{"formula": "aminated m-HfO2(001) with 3.8 bridging NH2/nm² and 3.8 bridging OH/nm²", "case": "Hf atom (in C6H18HfN3; bonded to 3 N, and to N and 2 O of the surface) of the adsorbed product of the step N-H* + Hf(NMe2)4 → N-Hf(NMe2)3* + HNMe2, coverage 0.95 per nm²", "xc": "r²SCAN ΔSCF on r²SCAN+rVV10 geometries", "remark": "not checked against measurements; the surface is metastable, as it has a lower form; the product may have lower forms; less sure for a transition metal in a compound", "Hf 4f7/2 BE shift vs. Hf coordinated by 4 N in a free TDMAH molecule [eV]": -0.33, "initial-state part of the Hf 4f7/2 shift (relative to Hf bonded to 4 N in gaseous Hf(NMe2)4) [eV]": 0.63, "final-state (screening) part of the Hf 4f7/2 shift (relative to Hf bonded to 4 N in gaseous Hf(NMe2)4) [eV]": -0.96}